We ran optB86b-vdW on r2SCAN geometries on aluminum impurity atoms dissolved in hafnium diboride (HfB2) (P6/mmm) (Δμ_i ≤ 0 and vacancy E_f ≥ 0 as the only bounds on the rich limits, no limits from other compounds) (remark: the same calculation in r2SCAN missed its lab check; may not be converged with the cell's size; this route is in doubt) and found that its equilibrium activation energy Q for diffusion via Hf vacancies in the Hf-rich limit, measured from its lowest-energy site is 11.38 eV and its activation energy for Hf-vacancy-mediated diffusion at equilibrium under B-rich conditions, referenced to the most stable site is 6.96 eV.